DFT results

HSE06 on r²SCAN geometries predicts that a Ga atom (bonded to 4 O; 3.58 Å from the defect) at an O vacancy (charge 0; the missing O was bonded to 2 In and 2 Ga; nearest metals Ga at 1.7 Å, In at 1.9 Å, Ga at 2.6 Å, In at 2.7 Å and Ga at 3.6 Å) in amorphous In-Ga-Zn-O (In:Ga:Zn = 2:3:1) (remark: such values missed their lab check; a learned potential made the glass) has a ⁷¹Ga quadrupole coupling constant (C_Q) of 8.8 MHz.
HSE06 on r²SCAN geometries predicts that a Ga atom (bonded to 4 O at 1.83 to 1.87 Å) in Ga2O3 with an amorphous structure (non-defective cell, melt-quench realization 5) (remark: such values missed their lab check; a learned potential made the glass) has a ⁷¹Ga quadrupole coupling constant (C_Q) of -19.1 MHz.